WMo3N4 (tungsten molybdenum nitride) (P-6m2), +1.12% shear strain between [11-20] and [1-100] by PET-OMAD-S (machine-learned potential) -> strain-induced change in total energy 0.578 meV atom⁻¹, τ 1.761 GPa
LaYAl2O6 (lanthanum yttrium aluminum oxide) (R32), -0.5% biaxial strain in the (0001) plane by MACE-MPA-0 (machine-learned potential) -> strain-induced change in total energy 0.757 meV atom⁻¹, average in-plane stress (σxx + σyy)/2 (tensile > 0) -2.257 GPa
Ta3VO8 (tantalum vanadium oxide) (P2/m), +2% biaxial strain in the (001) plane by DFT-PBE (remark: doubtful) -> strain-induced change in total energy 6.653 meV atom⁻¹
SnGeO4 (Pnc2), +3% biaxial strain in the (001) plane, other dimensions held by PET-MAD-S 1.6+D3(BJ) (machine-learned potential) -> strain-induced change in total energy 29.46 meV atom⁻¹, average in-plane stress (σxx + σyy)/2 (tensile > 0) 14.09 GPa
TiTaGe2 (titanium tantalum germanide) (Pmm2), +2% biaxial strain in the (100) plane, other dimensions held by MACE-MPA-0 (machine-learned potential) -> strain-induced change in total energy 12.41 meV atom⁻¹, average in-plane stress (σxx + σyy)/2 (tensile > 0) 5.776 GPa
TiO2 (titanium oxide) (P3121), -2% biaxial strain in the (0001) plane by Buckingham (force field) (remark: doubtful) -> strain-induced change in total energy 1.961 meV atom⁻¹, average in-plane stress (σxx + σyy)/2 (tensile > 0) -0.731 GPa
alpha-SnO (P4/nmm), +2% biaxial strain in the (001) plane by DFT (LDA) -> strain-induced change in total energy 7.110 meV atom⁻¹, average in-plane stress (σxx + σyy)/2 (tensile > 0) 3.549 GPa
BaSnO2 (barium tin oxide) (P4mm), -2.25% biaxial strain in the (001) plane by DFT (LDA) (remark: doubtful: it relaxed to a cell whose proportions differ from the given one's by over 8%) -> strain-induced change in total energy 6.298 meV atom⁻¹, average in-plane stress (σxx + σyy)/2 (tensile > 0) -2.544 GPa
MgZnCl4 (magnesium zinc chloride) (P-4m2), -1% uniaxial strain along [110] by r2SCAN+D3(BJ) -> strain-induced change in total energy 0.099 meV atom⁻¹, stress along the uniaxial loading direction (positive for tension) -0.133 GPa
intermetallic AuCuSn2 (P-3m1), -4.5% uniaxial strain along [1-100], other dimensions held by DFT-PBE (remark: doubtful) -> strain-induced change in total energy 15.22 meV atom⁻¹
HfZrO4 (hafnium zirconium oxide) (P-4m2), -1.5% biaxial strain in the (001) plane by DFT (r2SCAN) -> strain-induced change in total energy 10.39 meV atom⁻¹, average in-plane stress (σxx + σyy)/2 (tensile > 0) -9.521 GPa
Y2HfSiO7 (Cm), +0.5% uniaxial strain along [001] by MACE-MPA-0 (machine-learned potential) -> strain-induced change in total energy 0.091 meV atom⁻¹, stress along the uniaxial loading direction (positive for tension) 0.400 GPa
WMo2S6 (tungsten molybdenum sulfide) (Cm), +1.5% uniaxial strain along [010], other dimensions held by optB88-vdW -> strain-induced change in total energy 2.788 meV atom⁻¹, stress along the uniaxial loading direction (positive for tension) 3.169 GPa
CdAsTe3 (C2/m), -1% biaxial strain in the (001) plane by PBE+D3(BJ) -> strain-induced change in total energy 1.296 meV atom⁻¹, average in-plane stress (σxx + σyy)/2 (tensile > 0) -0.616 GPa
intermetallic Ti2AgCu (P4mm), +0.75% biaxial strain in the (001) plane by EAM (force field) (remark: doubtful: it relaxed to a cell whose proportions differ from the given one's by over 8%) -> strain-induced change in total energy 0.157 meV atom⁻¹, average in-plane stress (σxx + σyy)/2 (tensile > 0) 0.210 GPa
In2TeS (Ima2), -1% uniaxial strain along [100] by DFT (r2SCAN) -> strain-induced change in total energy 0.579 meV atom⁻¹, stress along the uniaxial loading direction (positive for tension) -0.604 GPa